First-principles data

At the r2SCAN meta-GGA level, the (100) surface of Na2UO4 [Pbam] (5.7 Å film) shows an ionization potential of 5.73 eV. According to r2SCAN+rVV10, a (010) slab of Mn<sub>2</sub>ZrWO<sub>8</sub> [Cmmm] (thickness t = 7.0 Å) (remark: not the ground state) has an ionization potential of 6.71 eV. At the HSE12 level, a (11-20) slab of CsKZn<sub>2</sub>As<sub>2</sub> [P-3m1] (thickness t = 10.5 Å) shows an ionization potential of 4.02 eV. According to HSE06 hybrid DFT, a two-dimensional structure of Pt<sub>3</sub>NiO<sub>8</sub> has an ionization potential of 8.58 eV.